- rutile germanium oxide(001) surface, 4.4-Å-thick slab: PBEsol valence band maximum below the vacuum level 6.81 eV